Calculated properties

r2SCAN+rVV10 gives EuBr3 in Cmcm (remark: the magnetic order is undecided) a net magnetic moment μ of 1.5 μB/atom.
r²SCAN gives Ca23NiHf4O32 in Cmmm a bulk modulus B0 of 110 GPa.
r²SCAN gives Ga4As3P in P-43m a bulk modulus B0 of 76 GPa.
r²SCAN gives the (061) surface plane of Ta7Mo5 in Cmmm a surface energy σ of 2.8 J/m2.
QSGW with the vertex predicts that Mg2Zn2Te3Se in C2 has a bandgap Eg (QSGW + vertex) of 3.27 eV and a lowest direct QP bandgap (QSGW incl. vertex correction) of 3.27 eV.
r²SCAN predicts that the (100) surface of NiMn2S4 in Fd-3m (remark: on the second side of (100), C next to Mn, H to S) has a dissociative chemisorption energy of CH4 with fragments on neighbouring sites at the r²SCAN level of 1.53 eV.
r2SCAN+U+rVV10 gives InCrO3 in Pnma a net magnetic moment μ of 0.0 μB/atom.
GGA-PBEsol predicts that Ti4Cr2Ge5 in Ibam has a ρ of 6.92 g/cm³, a formation energy with respect to competing phases of -4 meV per atom and an electronic DOS g(EF) of 0.69 per eV per atom.